DFT results

[GGA-PBEsol] diffusion of Cl through the fcc Cu lattice (remark: the same calculation in r2SCAN missed its lab check): migration energy of the Cl–vacancy pair on Cu sites = 1.12 eV